Calculated properties

Formula	Space group	Theory	Remark	ΔE_mix vs. Immm Al2GaP3 and Immm Al2GaN3 [meV per atom]
monoclinic Al4Ga2PN5	C2	DFT-HSE06	doubtful: it includes the strain energy of another functional's geometry	243.6